Task: estimate the RPBE result for orthorhombic Pd3Sn2Sb(201) in Cmcm, orthorhombic (remark: perhaps lowered by a distortion).
Answer: E_surf 0.62 J/m^2

Q: What does r2SCAN give for C36 ZrFe2(0001) in P63/mmc, hexagonal?
A: The E_surf is 2.40 J/m^2.

Task: estimate the r²SCAN+rVV10 result for tetragonal Sc4AuGa3(111) in P4/mmm, tetragonal.
Answer: E_surf 1.47 J/m^2

Task: estimate the r²SCAN+U+rVV10 result for the (010) surface of Ca3CoMnO6 in C2/c.
Answer: E_surf 1.35 J/m^2

Task: estimate the r2SCAN result for the (311) surface of Ni2TiIn in Fm-3m (no spin).
Answer: E_surf 1.98 J/m^2

Task: estimate the r²SCAN+rVV10 result for the (110) surface of BaAl2Te4 in P4/nbm.
Answer: E_surf 0.44 J/m^2

Q: What does r²SCAN+rVV10 give for orthorhombic Rb2SbBr5(111) in Pnma, orthorhombic?
A: The E_surf is 0.21 J/m^2.

Task: estimate the r2SCAN result for the (110) surface of L12 AgAu3 in Pm-3m.
Answer: E_surf 1.04 J/m^2

Task: estimate the r2SCAN result for cubic Cr3RhN(310) in Pm-3m, cubic.
Answer: E_surf 2.19 J/m^2

Q: What does r2SCAN give for the (21-30) surface of Hf3Co2Zn3 in P-62m?
A: The E_surf is 1.85 J/m^2.

Task: estimate the r2SCAN result for the (02-3) surface of La8YSc7O24 in P-1.
Answer: E_surf 1.20 J/m^2

Q: What does r2SCAN give for the (112) surface of SmNi2Sb2 in P4/nmm (no spin)?
A: The E_surf is 0.86 J/m^2.